Computed values

DFT (LDA) gives Mo2NbW2 (space group I4mm, #107) an electronic density of states near the Fermi level (within about 0.4 eV) of 0.458 states/eV per atom. DFT-PBE gives a neutral vanadium antisite on the iridium site (site 1 of 2) in Ir3V (space group I4/mmm, #139) (32 atoms/cell) an electronic density of states near the Fermi level (within about 0.4 eV) of 0.814 states/eV per atom. DFT-PBE gives an iron-on-cobalt substitution (Fe_Co) in Co2NiSi6 (space group P-3m1, #164) (with 12.5% iron) an electronic density of states near the Fermi level (within about 0.4 eV) of 0.275 states/eV per atom. DFT-PBEsol gives a niobium-on-zirconium substitution (Nb_Zr) (next to 3 Ge and 4 Si) in ordered ZrSi0.5Ge0.5 (space group P21/m, #11) (with 25% niobium) an electronic density of states near the Fermi level (within about 0.4 eV) of 0.398 states/eV per atom. DFT-PBEsol gives Cd substituting for Pd in PtPdSi2 (space group P21/m) (under -3% of biaxial strain in the (010) plane (on the ordered crystal's own axes), 1 in 8) an electronic density of states near the Fermi level (within about 0.4 eV) of 0.260 states/eV per atom. SCAN gives neutral interstitial oxygen (O_i) in C2NbSi (space group P63mc, #186) (32 atoms/cell) an electronic density of states near the Fermi level (within about 0.4 eV) of 0.331 states/eV per atom. DFT-PBE gives a palladium-on-cobalt substitution (Pd_Co) in B2Co2Y (space group I4/mmm, #139) (1/10 substitution) an electronic density of states near the Fermi level (within about 0.4 eV) of 0.383 states/eV per atom. DFT-PBEsol gives a tellurium-on-phosphorus substitution (Te_P) in MoNbP3Ta (space group R3, #146) (1/12 substitution) an electronic density of states near the Fermi level (within about 0.4 eV) of 0.416 states/eV per atom. DFT-PBE gives NbSi2 (space group P3112, #151) an electronic density of states near the Fermi level (within about 0.4 eV) of 0.325 states/eV per atom. rev-vdW-DF2 gives a neutral tantalum-site vacancy (V_Ta) in HfSe4Ta (space group P-3m1, #164) (24 atoms/cell) an electronic density of states near the Fermi level (within about 0.4 eV) of 0.363 states/eV per atom. DFT (LDA) predicts that Hf5N5SO (space group Cm) has an electronic density of states near the Fermi level (within about 0.4 eV) of 0.112 states/eV per atom. DFT-PBE predicts that N8Si3Zr3 (space group R-3m, #166) has an electronic density of states near the Fermi level (within about 0.4 eV) of 0.080 states/eV per atom.